DFT results

Task: estimate the MGGAC result for UYO4 (space group P4/mmm) (+2.4% (001) biaxial strain, out-of-plane dimension fixed).
Answer: magnetization M 0.17 Bohr magnetons per atom

Task: estimate the SevenNet-0 (machine-learned potential) result for PbGe11 (space group C222).
Answer: Voigt–Reuss–Hill shear modulus 10.47 GPa, Young's modulus (Voigt–Reuss–Hill average) 29.03 GPa, Voigt-Reuss-Hill Poisson ratio ν_VRH 0.386, polycrystalline longitudinal sound velocity 3.220 km s⁻¹, aggregate shear-wave velocity V_S 1.389 km s⁻¹ and Debye temperature from elastic wave velocities 158.4 K

Task: estimate the HSE06 result for Pb2Sn2MgSe5 (space group R3m).
Answer: calculated electronic band gap 0.30 eV

Task: estimate the PBEsol result for Al2Mo (space group I4/mmm) (using the CoAl2 cell parameters).
Answer: average DOS within approximately ±0.2 eV of the Fermi level 0.807 states/eV per atom and average Fermi velocity 3.322 10⁵ m/s

Task: estimate the r2SCAN result for NiZrGe4 (space group P4/mmm) (biaxial ε_∥ = +2%, (001) plane).
Answer: average DOS within approximately ±0.2 eV of the Fermi level 0.415 states/eV per atom, strain energy 5.777 meV per atom and mean biaxial stress (tension positive) 2.460 GPa

Q: What does MACE-MPA-0 (machine-learned potential) give for RhFe2Cr (space group I4/mmm)?
A: The Voigt–Reuss–Hill shear modulus is 85.91 GPa, the Young's modulus (Voigt–Reuss–Hill average) is 216.3 GPa, the elastic stiffness constant C11 is 216.1 GPa, the elastic stiffness constant C12 is 102.4 GPa, the elastic stiffness constant C13 is 121.5 GPa and the elastic stiffness constant C33 is 224.5 GPa.

Task: estimate the HLE17 result for γ-GaSe (under uniaxial strain of +1.5% in the [11-20] direction).
Answer: effective mass of electrons 0.18 m₀
When unstrained GaSe (phase not stated) is measured, the electron mass is 0.17 m_e (in the basal plane, direct-gap conduction band minimum).

Q: What does rVV10 give for C10H16N2O2 (space group P-1) (under an applied pressure of 1 GPa) (remark: doubtful: the cell isn't fully relaxed)?
A: The frequency of the lowest Γ-point optical mode (negative values denote imaginary frequencies) is 76.06 cm^-1.

Q: What does MS1 give for Sn2AuCu4Ag (space group Pmm2)?
A: The average DOS within approximately ±0.2 eV of the Fermi level is 0.259 states/eV per atom.

Task: estimate the r2SCAN result for Pt2TiLaGe2 (space group P-3m1).
Answer: density 10.42 g/cm³, average nearest-neighbor distance 2.677 Å, a-axis length 4.320 Å, c-axis lattice parameter 7.118 Å and average nearest-neighbor distance at the 7-coordinate Pt site 2.665 Å

Task: estimate the PET-OMat-S (machine-learned potential) result for Sn2PdCu4Ag (space group Pmm2).
Answer: Voigt–Reuss–Hill shear modulus 37.89 GPa, Young's modulus (Voigt–Reuss–Hill average) 101.3 GPa, Voigt-Reuss-Hill Poisson ratio ν_VRH 0.336, polycrystalline longitudinal sound velocity 4.045 km s⁻¹, aggregate shear-wave velocity V_S 2.009 km s⁻¹ and Debye temperature from elastic wave velocities 268.6 K

Task: estimate the EAM (force field) result for Ni4Co3Fe (space group Immm) (biaxial ε_∥ = -0.8%, (100) plane).
Answer: cell volume per atom 11.0 Å^3/atom